With r2SCAN+rVV10, we obtain for a Zr2Si(101) (I4/mcm)/Sr(10-11) (P6_3/mmc) stack an interfacial work of separation of 1.41 J m-2, a shortest interatomic distance across the interface of 3.00 Å and a ΔΦ (Zr2Si relative to Sr) of 0.79 eV. With r2SCAN+rVV10, we obtain for an AlN(10-10) (P6_3mc)/BN(0001) (P6_3/mmc) stack an interfacial work of separation of 0.37 J m-2, a shortest interatomic distance across the interface of 1.70 Å and an interface dipole Δ of 0.26 eV. With r2SCAN+rVV10, we obtain for a Se(10-10) (P3_121)/AlPO4(0001) (P3_121) stack an interfacial work of separation of 0.60 J m-2, a shortest interatomic distance across the interface of 2.36 Å and an interface dipole Δ of -3.58 eV. Calculations on a film of Ir(111) on OsO2(110) with r2SCAN+rVV10 yield an interfacial work of separation of 2.25 J m-2, a work of adhesion (capped at twice the metal surface energy) of 2.25 J m-2, a Young contact angle θY of 103 deg and an interfacial spacing d of 1.81 Å.